{"formula": "bare Ru(0001)", "case": "inhibitor layer of butanal (bound by butanal → C4H7O* + ½ H2), 1.57 nm² cell", "xc": "RPBE//r2SCAN+rVV10", "remark": "r2SCAN+rVV10 missed its lab check on layers' densities and losses", "saturation packing density, limited by available sites or by a loss of over 1.3 eV in energy gain relative to the first molecule [molecules per nm²]": 4.4}
{"formula": "bare W(110)", "case": "inhibitor layer of butanethiol (bound by BuSH → C4H9* + S* + ½ H2), 1.48 nm² cell", "xc": "r2SCAN+rVV10", "remark": "this method missed its lab check on layers' densities and losses; the first product reacted further; this form may be reached only by further steps", "saturation packing density, limited by available sites or by a loss of over 1.5 eV in energy gain relative to the first molecule [molecules per nm²]": 2.7}
{"formula": "methylated amorphous SiO2 (a model of SiOCH), with 2.8 Si-CH3 and 1.4 OH per nm²", "case": "inhibitor layer of phenylphosphonic acid (bound by PhPO3H2 + OH* → PC6H6O3* + H2O), 1.45 nm² cell", "xc": "optB88-vdW//r2SCAN+rVV10", "remark": "r2SCAN+rVV10 missed its lab check on layers' densities and losses; another form might fill its gaps; one patch of a glass that a learned potential made; the slab may have a lower form; this layer may not form", "saturation packing density, limited by available sites or by a loss of over 0.6 eV in energy gain relative to the first molecule [molecules per nm²]": 0.7}
{"formula": "amorphous Al2O3 with 7.2 OH/nm²", "case": "inhibitor layer of acetic acid (bound by AcOH + OH* → C2H3O2* + H2O), surface cell area 1.11 nm²", "xc": "optB88-vdW//r2SCAN+rVV10", "remark": "r2SCAN+rVV10 missed its lab check on layers' densities and losses; one patch of a glass that a learned potential made; the full layer is unfavourable at 200 °C and 100 Pa; the slab has a lower form", "saturation packing density, limited by available sites or by a loss of over 1.1 eV in energy gain relative to the first molecule [molecules per nm²]": 6.3}
{"formula": "(0001) surface of β-Si3N4 with 6.0 OH and 6.0 NH groups per square nanometre", "case": "inhibitor layer of bis(dimethylamino)dimethylsilane (bound by SiMe2(NMe2)2 + H* → SiC4H12N* + C2H7N), surface cell area 1.50 nm²", "xc": "HSE06-D3(BJ)//r2SCAN+rVV10", "remark": "r2SCAN+rVV10 missed its lab check on layers' densities and losses; the slab has a lower form", "saturation packing density, limited by available sites or by a loss of over 0.6 eV in energy gain relative to the first molecule [molecules per nm²]": 2.0}
{"formula": "amorphous HfO2 with 6.7 OH/nm²", "case": "inhibitor layer of benzotriazole (bound by benzotriazole + OH* → C6H4N3* + H2O), surface cell area 1.19 nm²", "xc": "rev-vdW-DF2//r2SCAN+rVV10", "remark": "r2SCAN+rVV10 missed its lab check on layers' densities and losses; one patch of a glass that a learned potential made", "saturation packing density, limited by available sites or by a loss of over 0.5 eV in energy gain relative to the first molecule [molecules per nm²]": 4.2}
{"formula": "bare (111) face of copper", "case": "inhibitor layer of 1-hexene (bound by BuCHCH2 → C6H11* + ½ H2), surface cell area 1.48 nm²", "xc": "RPBE//r2SCAN+rVV10", "remark": "r2SCAN+rVV10 missed its lab check on layers' densities and losses; the full layer is unfavourable at 200 °C and 100 Pa", "saturation packing density, limited by available sites or by a loss of over 0.5 eV in energy gain relative to the first molecule [molecules per nm²]": 2.7}